Simulation summary

crystal & space group & system & theory & remark & result \\
\hline
Ca2HfO4 & Pbam & - & r²SCAN & - & calculated min. direct gap 4.39 eV \\
CuErPb & P63mc, no. 186 & - & r²SCAN & 4f moments left out & net magnetization 0.00 μB/atom \\
LiO8U3 & Amm2, no. 38 & - & HSE & - & calculated energy gap 3.45 eV \\
Cu2HgS2Se2Si & C2, no. 5 & - & HSE & - & calculated min. direct gap 1.23 eV \\
sudburyite (PdSb) & P63/mmc, no. 194 & (10-10) surface, slab: large & RPBE & - & adsorption energy of OH calculated with the RPBE functional 0.47 eV; adsorption energy of OOH calculated with the RPBE functional 3.85 eV; RPBE adsorption energy difference (OH minus OOH) -3.377 eV \\
Zr2IrZn & Fm-3m & - & r²SCAN & - & ΔEf -0.56 eV per atom \\
Cr2GaN & P63/mmc & (10-13) surface & r²SCAN & - & surface energy per unit area 1.73 J m⁻² \\
MgPd6Al8 & R-3 & (10-10) surface & r²SCAN & - & E_vac − EF 4.60 eV \\
CuHf6N4 & Cmcm, no. 63 & - & r²SCAN & - & average volume per atom 13.5 Å^3/atom \\
wurtz-stannite Ag2CdGeS4 & - & - & r2SCAN+rVV10 & - & average volume per atom 22.6 Å^3/atom \\
O5Pb2W & C2/m, no. 12 & - & r2SCAN+U & - & bulk modulus 35 GPa \\
TlCrO3 & Pnma & - & r2SCAN+U & - & elastic shear modulus 90 GPa; modulus of elasticity in tension 234 GPa \\